DFT results

1. a free-standing (100) film of 8 cation layers cut from tetragonal (P42/nmc) Hf0.5Zr0.5O2, indexed on a 3.6 × 3.6 × 5.2 Å cell, Hf and Zr in alternate planes, bare: r²SCAN+rVV10 (remark: not checked against measurements; the film left that phase as it relaxed, and what it became depends on the search; the k-mesh can miss a band edge) E_vac − E_VBM averaged over both surfaces 5.97 eV, electron affinity E_vac − EC (avg. of both sides) 1.93 eV, calculated electronic band gap (counting any surface states) 4.04 eV